When a W dopant on a Bi site (WBi) (next to 3 S) in Bi3Te2S (P-3m1) (doped with 16.7% tungsten) is calculated with rVV10 (remark: doubtful: the moment doesn't fit the electron count, so bands are partly filled on this k-mesh), the total magnetization of the cell is 1.408 μB and the highest spin magnetic moment among all atomic sites is 1.083 μB. When a Sb dopant on a Se site (SbSe) in MnAgIn2Se4 (I-42m) (1-in-16 replacement) is calculated with HSE12s, the total magnetization of the cell is 17.89 μB and the highest spin magnetic moment among all atomic sites is 4.586 μB. When a neutral I vacancy in K2TeBr4I2 (C2/m) (36-atom cell) is calculated with DFT-r2SCAN, the total magnetization of the cell is 1 μB and the highest spin magnetic moment among all atomic sites is 0.345 μB. When a neutral N self-interstitial (N_i) in PbC2N2S2 (C2/c) (supercell size: 28 atoms) is calculated with DFT-r2SCAN, the total magnetization of the cell is 1 μB and the highest spin magnetic moment among all atomic sites is 0.200 μB. When a neutral H interstitial (H_i) in Rb4KI5 (Immm) (supercell size: 30 atoms) is calculated with DFT-PBEsol, the total magnetization of the cell is 1 μB. When a vanadium dopant on a Sr site in rock-salt SrO (1-in-16 replacement) is calculated with DFT-r2SCAN, the total magnetization of the cell is 3 μB and the highest spin magnetic moment among all atomic sites is 2.486 μB. We ran DFT (LDA) on a Hg dopant on an In site (HgIn) (site 2 of 3) in In2S3 (I41/amd) (1-in-16 replacement) (remark: doubtful) and found that its total magnetization of the cell is 0.000 μB and its highest spin magnetic moment among all atomic sites is 0.000 μB. When a neutral Cl vacancy (VCl) (site 4 of 5) in Li4CuCl5 (R3m) (supercell size: 40 atoms) is calculated with DFT (LDA), the total magnetization of the cell is 1 μB and the highest spin magnetic moment among all atomic sites is 0.026 μB. When a Zn dopant on a Ga site (ZnGa) (site 3 of 4) in CdGa5Al5O16 (Cm) (1-in-5 replacement) is calculated with DFT-PBEsol, the total magnetization of the cell is 0.997 μB and the highest spin magnetic moment among all atomic sites is 0.175 μB. When H substituting for O (3-fold site) in M-type LuTaO4 (C2/c) (6.25% H) is calculated with DFT-r2SCAN, the total magnetization of the cell is 1 μB and the highest spin magnetic moment among all atomic sites is 0.635 μB. When a Ga dopant on a C site (GaC) in NaHCN2 (Pbcm) (1-in-8 replacement) is calculated with DFT-r2SCAN, the total magnetization of the cell is 1 μB and the highest spin magnetic moment among all atomic sites is 0.569 μB. When Mg7CoGe6O21 (P1) (distant dopant pair) is calculated with SCAN+rVV10, the total magnetization of the cell is 10 μB and the highest spin magnetic moment among all atomic sites is 3.232 μB. We ran DFT-PBEsol on a Sn dopant on a Ti site (SnTi) in antiperovskite Ti3InN (doped with 4.17% tin) and found that its total magnetization of the cell is 1.998 μB and its highest spin magnetic moment among all atomic sites is 0.112 μB. When an Ag dopant on a Se site (AgSe) (site 1 of 2) in ε-InSe (1-in-16 replacement) is calculated with DFT (LDA) (remark: doubtful), the total magnetization of the cell is 0.001 μB and the highest spin magnetic moment among all atomic sites is 0.000 μB. When a Pt dopant on a Sb site (PtSb) (site 1 of 2) in trigonal GeSb4Te7 (1-in-16 replacement) is calculated with mBEEF, the total magnetization of the cell is 0.990 μB and the highest spin magnetic moment among all atomic sites is 0.208 μB. When a H dopant on an O site (HO) (site 3 of 5) in monoclinic Gd2O3 (1-in-18 replacement) is calculated with DFT-PBEsol, the total magnetization of the cell is 83 μB and the highest spin magnetic moment among all atomic sites is 6.830 μB. When a Cl dopant on a S site (ClS) (site 7 of 7) in Mg3Pb5S7Se (Cm) (1-in-21 replacement) is calculated with DFT-r2SCAN (remark: doubtful), the total magnetization of the cell is 0.299 μB and the highest spin magnetic moment among all atomic sites is 0.010 μB. When Bi substituting for Te (site 2 of 3) in Zn4STe3 (P3m1) (1 in 12) is calculated with DFT-PBEsol (remark: doubtful: the moment doesn't fit the electron count, so bands are partly filled on this k-mesh), the total magnetization of the cell is 0.559 μB and the highest spin magnetic moment among all atomic sites is 0.141 μB. When a vanadium dopant on a Si site in monoclinic Cu2SiS3 (doped with 25% vanadium) is calculated with DFT-r2SCAN, the total magnetization of the cell is 1 μB and the highest spin magnetic moment among all atomic sites is 1.312 μB. We ran r2SCAN+rVV10 on a Br dopant on a Te site (BrTe) (next to 3 In, 2 Pb and 1 Th) in ThIn2PbTe4 (P2/m) (1-in-16 replacement) (remark: doubtful: the moment doesn't fit the electron count, so bands are partly filled on this k-mesh) and found that its total magnetization of the cell is 0.833 μB and its highest spin magnetic moment among all atomic sites is 0.138 μB. We ran r2SCAN+D3(BJ)-ATM on a Bi dopant on a Se site (BiSe) in a sheet of Sn2S3Se (1-in-6 replacement) and found that its total magnetization of the cell is 1 μB and its highest spin magnetic moment among all atomic sites is 0.304 μB. When a neutral Co self-interstitial (Co_i) in NbCo2Te3 (P21/m) (supercell size: 24 atoms) is calculated with HISS, the total magnetization of the cell is 13.88 μB and the highest spin magnetic moment among all atomic sites is 1.963 μB. When Cr substituting for Au in L12 AuCu3 (Pm-3m) (1 in 8) is calculated with DFT-r2SCAN (remark: doubtful), the total magnetization of the cell is 3.646 μB. When an In dopant on a Zn site (InZn) (site 2 of 2) in BeZn4S5 (I-4m2) (1-in-20 replacement) is calculated with DFT-PBEsol (remark: doubtful: the moment doesn't fit the electron count, so bands are partly filled on this k-mesh), the total magnetization of the cell is 0.829 μB and the highest spin magnetic moment among all atomic sites is 0.188 μB.